RbCsSe (space group #129), 1:1 superlattice; HSE; computed Eg 2.80 eV
GaNb6Sb (space group #115), 2:2 superlattice; PET-OMAD-S (machine-learned potential); ΔEf -0.27 eV/atom
Nb2Ta2C2TeS (space group #25), 1:1 superlattice; PET-OMAD-S (machine-learned potential); mean atomic volume 14.6 Å^3/atom
InAlGaN2Sb (space group Cm), 1 + 1 superlattice; MACE-MPA-0 (machine-learned potential); mean atomic volume 17.7 Å^3/atom
In4Sb3P (space group #215); GGA-PBEsol (remark: doubtful: it includes the strain energy of another functional's geometry); ΔEf -0.07 eV/atom
BiSnSbTe4, freestanding sheet; rVV10; ΔEf -0.15 eV/atom
YLaCF (space group #156), 3:3 superlattice; GGA-PBEsol; density of states within about 0.4 eV of the Fermi energy 0.348 states/eV per atom
NbHfCN (space group #160), 4:4 superlattice; DFT-LDA; density of states within about 0.4 eV of the Fermi energy 0.328 states/eV per atom
AlCuNiMo (space group #47); PET-OMat-S (machine-learned potential); mean atomic volume 13.2 Å^3/atom
WMoO6 (space group #11), 2:2 superlattice; GGA-PBE; mean interatomic distance between tungsten and its 5 nearest neighbouring atoms 1.875 Å; mean interatomic distance between molybdenum and its 5 nearest neighbouring atoms 1.865 Å
VTaC2 (space group #44); revPBE; density of states within about 0.4 eV of the Fermi energy 0.812 states/eV per atom
AsSbSe2Te, freestanding sheet, two monolayers in the same orientation, selenium above arsenic; PBE+D3(BJ) (remark: doubtful); electron affinity χ 4.79 eV
Ca2SrBaN2Cl2 (space group #160), 1:1 superlattice; GGA-PBE; mean atomic volume 22.3 Å^3/atom
TiS2, freestanding sheet; vdW-DF2; computed Eg 0.29 eV
SnS2, sheet, two layers, parallel, S over a deeper S; DFT-LDA; electron affinity χ 5.41 eV
CoO2, freestanding sheet; r2SCAN+rVV10; density of states within about 0.2 eV of the Fermi energy 0.656 states/eV per atom; spin polarisation of the electronic states near the Fermi level -99.97 %; largest on-site spin moment 0.732 Bohr magnetons